Computed values

the L12 Al3Sc(111) / 8.1 S atoms per nm² / L12 Al3Sc(111) junction, listed from the bottom up, close-packed rows parallel, the two leads aligned by r²SCAN (remark: an idealized interface) => mean Bader charge of the interlayer's S atoms -1.63 e, shortest S-Al distance 2.33 Å, shortest S-Sc distance 2.54 Å
NiAl(110)/S/NiAl(110) sandwich (CsCl-type NiAl, 6.9 S atoms per nm²), stacking from bottom to top, close-packed rows parallel by r²SCAN (remark: an idealized interface) => mean Bader charge of the interlayer's S atoms -1.24 e, shortest S-Al distance 2.34 Å, shortest S-Ni distance 2.20 Å